crystal	system	method	remark	result
clean GaN(101̄0)	ordered monolayer of the phosphonic acid C11H25O3P (R-PO(OH)2 → RPO3H* + H*, R = undecyl, H* on a surface anion), grafting density 3.04 molecules/nm², 1 per simulation cell	rev-vdW-DF2	not checked against measurements; protons moved, so the layer isn't quite the equation's product	energy change per molecule on reaction of the gas with the uncoated surface (negative if energy is released) -5.93 eV; area-normalized reaction energy with respect to the uncoated substrate and the vapor (negative values favorable) -18.0 eV/nm²
bare Ta(110) surface	ordered monolayer of the sulfonic acid C10H5F17O3S (R-SO3H → RSO3* + ½ H2, R = 1H,1H,2H,2H-perfluorodecyl), grafting density 2.61 molecules/nm², 1 per simulation cell	r2SCAN+rVV10 on rev-vdW-DF2 geometries	not checked against measurements	energy change per molecule on reaction of the gas with the uncoated surface (negative if energy is released) -3.55 eV; substrate work function before coating 5.02 eV